BaNbSbO6 (space group #8) by PBEsol → incompressibility 83 GPa
Ag3Sn4 (space group R-3m) by PBEsol → incompressibility 71 GPa
SnPbSi (space group P3m1) by LDA → incompressibility 51 GPa
RbZnSb (space group P-6m2) by PBEsol → incompressibility 28 GPa